When wurtzite GaAs (space group P63mc) (slab: large) is calculated with r2SCAN, the adsorption energy of NH$_3$ calculated with this run's functional is -1.02 eV.

We ran r2SCAN on a (1 0 $\bar{2}$) slab of PrTa$_3$O$_9$ (space group P2$_1$/m, monoclinic) (slab: large) and found that its adsorption energy of NH$_3$ calculated with this run's functional is -1.08 eV.